{"formula": "wurtzite Al0.67Sc0.33N with Hf on 6.25% of the cation sites and compensating vacancies on 2.08% of the cation sites", "case": "stress-free, one quasi-random Al28Sc16Hf3N48 cell", "xc": "r2SCAN+rVV10", "remark": "this method missed its lab check", "in-plane optical dielectric constant (perpendicular to c)": 5.15, "high-frequency relative permittivity ε∞ along c": 5.45}
{"formula": "wurtzite GaN with Ca on 8.33% of the cation sites and Ti on 8.33% of the cation sites", "case": "(0001) film at -2% biaxial strain, one quasi-random Ga40Ca4Ti4N48 cell", "xc": "r2SCAN+rVV10", "remark": "this method missed its lab check", "in-plane optical dielectric constant (perpendicular to c)": 5.67, "high-frequency relative permittivity ε∞ along c": 6.03}
{"formula": "wurtzite ZnO with Mg on 50% of the cation sites", "case": "(0001) film at +3% biaxial strain, one quasi-random Zn24Mg24O48 cell", "xc": "r2SCAN+rVV10", "remark": "this method missed its lab check", "in-plane optical dielectric constant (perpendicular to c)": 3.44, "high-frequency relative permittivity ε∞ along c": 3.51}
{"formula": "gadolinium-doped wurtzite Al0.83Sc0.17N (16.7% of cation sites)", "case": "relaxed lattice parameters and positions (zero stress), one Al32Sc8Gd8N48 SQS, no configurational averaging", "xc": "LDA", "remark": "the same calculation in r2SCAN+rVV10 missed its lab check", "in-plane optical dielectric constant (perpendicular to c)": 5.66, "high-frequency relative permittivity ε∞ along c": 5.80}
{"formula": "wurtzite Al0.75Sc0.25N with Y on 16.7% of the cation sites", "case": "stress-free, one quasi-random Al28Sc12Y8N48 cell", "xc": "r2SCAN", "remark": "the same calculation in r2SCAN+rVV10 missed its lab check", "in-plane optical dielectric constant (perpendicular to c)": 5.21, "high-frequency relative permittivity ε∞ along c": 5.40}
{"formula": "wurtzite Al0.75Sc0.25N doped with Be on 6.25% of cation sites and charge-compensated by vacancies on 2.08% of the N sites", "case": "relaxed lattice parameters and positions (zero stress), one Al33Sc12Be3N47 SQS, no configurational averaging", "xc": "PBEsol", "remark": "the same calculation in r2SCAN+rVV10 missed its lab check", "in-plane optical dielectric constant (perpendicular to c)": 5.22, "high-frequency relative permittivity ε∞ along c": 5.54}
{"formula": "wurtzite ZnO with Na on 4.17% of the cation sites and Sc on 4.17% of the cation sites", "case": "stress-free, one quasi-random Zn44Na2Sc2O48 cell", "xc": "HSE06", "remark": "the same calculation in r2SCAN+rVV10 missed its lab check", "in-plane optical dielectric constant (perpendicular to c)": 3.64, "high-frequency relative permittivity ε∞ along c": 3.70}
{"formula": "scandium-doped wurtzite GaN (41.7% of cation sites)", "case": "relaxed lattice parameters and positions (zero stress), one Ga28Sc20N48 SQS, no configurational averaging", "xc": "r2SCAN+rVV10", "remark": "this method missed its lab check", "in-plane optical dielectric constant (perpendicular to c)": 5.82, "high-frequency relative permittivity ε∞ along c": 6.01}
{"formula": "wurtzite-type GaN with magnesium substituted on 12.5% and germanium on 12.5% of the cation sites", "case": "relaxed lattice parameters and positions (zero stress), one Ga36Mg6Ge6N48 SQS, no configurational averaging", "xc": "r2SCAN+rVV10", "remark": "this method missed its lab check", "in-plane optical dielectric constant (perpendicular to c)": 5.33, "high-frequency relative permittivity ε∞ along c": 5.51}
{"formula": "wurtzite-type GaN with zinc substituted on 12.5% and silicon on 12.5% of the cation sites", "case": "relaxed lattice parameters and positions (zero stress), one Ga36Zn6Si6N48 SQS, no configurational averaging", "xc": "PBEsol", "remark": "the same calculation in r2SCAN+rVV10 missed its lab check", "in-plane optical dielectric constant (perpendicular to c)": 5.85, "high-frequency relative permittivity ε∞ along c": 6.07}
{"formula": "indium-doped wurtzite Ga0.75Sc0.25N (4.17% of cation sites)", "case": "relaxed lattice parameters and positions (zero stress), one Ga34Sc12In2N48 SQS, no configurational averaging", "xc": "PBEsol", "remark": "the same calculation in r2SCAN+rVV10 missed its lab check", "in-plane optical dielectric constant (perpendicular to c)": 6.22, "high-frequency relative permittivity ε∞ along c": 6.42}
{"formula": "wurtzite Al0.67Sc0.33N doped with Mg on 12.5% of cation sites and charge-compensated by vacancies on 4.17% of the N sites", "case": "relaxed lattice parameters and positions (zero stress), one Al26Sc16Mg6N46 SQS, no configurational averaging", "xc": "HSE06", "remark": "the same calculation in r2SCAN+rVV10 missed its lab check", "in-plane optical dielectric constant (perpendicular to c)": 4.76, "high-frequency relative permittivity ε∞ along c": 5.07}
{"formula": "wurtzite-type AlN with calcium substituted on 8.33% and titanium on 8.33% of the cation sites", "case": "(0001) film, +2% biaxial strain, one Al40Ca4Ti4N48 SQS", "xc": "r2SCAN", "remark": "the same calculation in r2SCAN+rVV10 missed its lab check", "in-plane optical dielectric constant (perpendicular to c)": 4.75, "high-frequency relative permittivity ε∞ along c": 5.01}
{"formula": "wurtzite-type AlN with beryllium substituted on 4.17% and hafnium on 4.17% of the cation sites", "case": "relaxed lattice parameters and positions (zero stress), one Al44Be2Hf2N48 SQS, no configurational averaging", "xc": "r2SCAN", "remark": "the same calculation in r2SCAN+rVV10 missed its lab check", "in-plane optical dielectric constant (perpendicular to c)": 4.33, "high-frequency relative permittivity ε∞ along c": 4.54}
{"formula": "wurtzite-type GaN with zinc substituted on 8.33% and titanium on 8.33% of the cation sites", "case": "(0001) film, +2% biaxial strain, one Ga40Zn4Ti4N48 SQS", "xc": "r2SCAN", "remark": "the same calculation in r2SCAN+rVV10 missed its lab check", "in-plane optical dielectric constant (perpendicular to c)": 5.90, "high-frequency relative permittivity ε∞ along c": 6.10}
{"formula": "wurtzite-type AlN with magnesium substituted on 25% and tantalum on 12.5% of the cation sites", "case": "(0001) film, +3% biaxial strain, one Al30Mg12Ta6N48 SQS", "xc": "LDA", "remark": "the same calculation in r2SCAN+rVV10 missed its lab check", "in-plane optical dielectric constant (perpendicular to c)": 5.21, "high-frequency relative permittivity ε∞ along c": 5.74}